First-principles data

Calculations on Ti₂Ta₂W₂C₃ (C2/m, monoclinic) with r²SCAN yield an average W-site bond length (3 nearest neighbors) of 2.115 Å.